Calculated properties

When an anatase cell of 16 TiO2 units in which scandium replaces 1 of the titanium atoms and chlorine replaces 1 of the oxygen atoms (most stable arrangement identified, cell fully relaxed at 0 GPa) is calculated with GGA-PBEsol (remark: the same calculation in r2SCAN+rVV10 missed its lab check; the rutile cell can't hold a distortion that may lower it; these methods wrongly put other TiO2 phases below rutile), the E_rel (rutile reference) is -26.9 meV per formula unit.
When an anatase cell of 16 TiO2 units in which gallium replaces 1 of the titanium atoms and chlorine replaces 1 of the oxygen atoms (most stable arrangement identified, cell fully relaxed at 0 GPa) is calculated with HSE06 on r²SCAN+rVV10 geometries (remark: the same calculation in r2SCAN+rVV10 missed its lab check; the rutile cell can't hold a distortion that may lower it; these methods wrongly put other TiO2 phases below rutile), the E_rel (rutile reference) is -54.5 meV per formula unit.
When anatase TiO2 with 1 Gd for Ti and 1 interstitial H in 16 formula units (lowest arrangement found, stress-free) is calculated with GGA-PBEsol (remark: the same calculation in r2SCAN+rVV10 missed its lab check; the rutile cell can't hold a distortion that may lower it; these methods wrongly put other TiO2 phases below rutile), the E_rel (rutile reference) is -50.4 meV per formula unit.
We ran HSE06 on r²SCAN+rVV10 geometries on anatase TiO2 with 1 In for Ti and 1 P for Ti in 16 formula units (lowest arrangement found, stress-free) (remark: the same calculation in r2SCAN+rVV10 missed its lab check; these methods wrongly put other TiO2 phases below rutile) and found that its E_rel (rutile reference) is -106.5 meV per formula unit.
When (Y, Mo) co-doped anatase TiO2 (2 Y_Ti + 1 Mo_Ti in 16 f.u.) (most stable arrangement identified, cell fully relaxed at 0 GPa) is calculated with HSE06 on r²SCAN+rVV10 geometries (remark: the same calculation in r2SCAN+rVV10 missed its lab check; the rutile cell is partly reconstructed; the rutile cell can't hold a distortion that may lower it; these methods wrongly put other TiO2 phases below rutile), the E_rel (rutile reference) is -89.3 meV per formula unit.